{"formula": "Nb3Fe8Pt", "sg": "No. 156", "xc": "r2SCAN", "N(E_F) with SOC [per eV per atom]": 1.02, "E_coh (SOC) [eV/atom]": 5.17}
{"formula": "Ca2ScAu4Ga3", "sg": "P-4m2", "xc": "r2SCAN", "N(E_F) with SOC [per eV per atom]": 0.51}
{"formula": "Hf2ZrIr2CuAl3", "sg": "Amm2", "xc": "r2SCAN", "N(E_F) with SOC [per eV per atom]": 0.24, "E_coh (SOC) [eV/atom]": 5.83}
{"formula": "Ta2CoRh5", "sg": "No. 55", "xc": "r2SCAN", "N(E_F) with SOC [per eV per atom]": 0.49, "E_coh (SOC) [eV/atom]": 6.30}
{"formula": "Fe3Sn2S2", "sg": "No. 166", "xc": "r2SCAN", "N(E_F) with SOC [per eV per atom]": 0.43}
{"formula": "MgIr4Zn2Ga", "sg": "No. 123", "xc": "r2SCAN", "N(E_F) with SOC [per eV per atom]": 0.47}
{"formula": "YW2Si2C", "sg": "No. 123", "xc": "r2SCAN", "N(E_F) with SOC [per eV per atom]": 0.38, "E_coh (SOC) [eV/atom]": 6.40}
{"formula": "PdPtCu2", "sg": "P4/mmm", "xc": "r2SCAN", "N(E_F) with SOC [per eV per atom]": 0.77}